First-principles data

* NaLi3SiO4 in I41/a, tetragonal, Na antisite on the Li site, on the 16f position with (x, y, z) = (0.03, 0.09, 0.56): r2SCAN with HSE06 band edges emission width at 300 K (electron capture at charge +1) 0.85 eV
* LaRhO3 in Pnma, orthorhombic, Mg incorporated on the La sublattice, Δμ at the growth limit of lowest defect ΔH_f: r2SCAN with HSE06 band edges formation energy with Fermi level in mid gap 0.95 eV